monoclinic Ga2O3, oxygen monovacancy (V_O), 3-fold O site (2 tetrahedral Ga neighbors), q = +2, without phonon–carrier scattering, n_def = 1e20 cm⁻³, cell with b < c < a by r2SCAN + T-matrix and Boltzmann transport (remark: this method missed its lab check on dopants that give free carriers; the defect's scattering is probably a little low; a lower structure may have been missed; this charge state may not be the stable one) -> lattice contribution to the thermal conductivity parallel to a at 300 K 11.0 W m-1 K-1, κph (∥ b, T = 300 K) 16.3 W m-1 K-1, lattice thermal conductivity κL along c* at 300 K 14.0 W m-1 K-1